First-principles data

Formula, Symmetry, System, Method, Remark, Result
BaLa3, P4/mmm, "(110) surface, 10.5 Å film", HISS, -, N(E) within ~0.2 eV of E_F 1.443 states/eV per atom
La3SSb2(10-10) surface, "P-3m1, trigonal", 7.7 Å slab, GGA-PBEsol, -, N(E) within ~0.2 eV of E_F 0.698 states/eV per atom
TaCuZn2, -, "(110) film, about 8 Å thick, with Co for the outermost Cu", r²SCAN, -, N(E) within ~0.2 eV of E_F 0.508 states/eV per atom; spin polarization near E_F -8.74 %; largest local spin magnetic moment μ_spin 1.786 μB
LaNiO3(010) surface, "C2/c, monoclinic", 8.2 Å slab, r²SCAN, -, N(E) within ~0.2 eV of E_F 0.186 states/eV per atom; spin polarization near E_F 56.74 %; largest local spin magnetic moment μ_spin 1.040 μB
BaCu4P2(10-11) surface, "R-3m, rhombohedral", 6.9 Å slab, SG4, "doubtful: the cells may differ in a second way, such as a distortion that only some of them made, so their differences needn't come from the stated change", N(E) within ~0.2 eV of E_F 0.219 states/eV per atom
NiY2Zn, -, "film, in (110) orientation,, roughly 10 Å in thickness, outermost Y sites occupied by Lu", r²SCAN, -, N(E) within ~0.2 eV of E_F 0.665 states/eV per atom
Cu2NiZn3(10-10) surface, "P-3m1, trigonal", 7.1 Å slab, GGA-PBEsol, -, N(E) within ~0.2 eV of E_F 0.433 states/eV per atom
C2NTi8(001) surface, "C2/m, monoclinic", 4.5 Å slab, r²SCAN, -, N(E) within ~0.2 eV of E_F 1.252 states/eV per atom
InLaZn2, -, "film, in (001) orientation,, approximately 8 Å thick, indexed in the unit cell of the ordered structure", vdW-DF2, -, N(E) within ~0.2 eV of E_F 0.624 states/eV per atom
NTa2Zr(100) surface, "P4/nmm, tetragonal", 6.6 Å slab, BEEF-vdW, -, N(E) within ~0.2 eV of E_F 0.857 states/eV per atom
HfRuNiSi2, I-4m2, "(100) surface, 3.8 Å film", LDA, -, N(E) within ~0.2 eV of E_F 0.450 states/eV per atom
Ba3Pd3Cu, -, "(001) film, about 15 Å thick (on the ordered crystal's own axes), with Pt for the outermost Pd", r²SCAN, -, N(E) within ~0.2 eV of E_F 0.303 states/eV per atom
CeCu2Si2, -, "(100) film, about 8 Å thick, with La for the outermost Ce", MS0, -, N(E) within ~0.2 eV of E_F 0.663 states/eV per atom
LiSe2Zr(11-20) surface, "P-3m1, trigonal", 11.0 Å slab, GGA-PBEsol, -, N(E) within ~0.2 eV of E_F 0.342 states/eV per atom
Ca4IrZn(001) surface, "C2/c, monoclinic", 5.5 Å slab, HSE06, -, N(E) within ~0.2 eV of E_F 0.547 states/eV per atom
IrScY(001) surface, "Pnma, orthorhombic", 8.6 Å slab, HSE06, -, N(E) within ~0.2 eV of E_F 0.749 states/eV per atom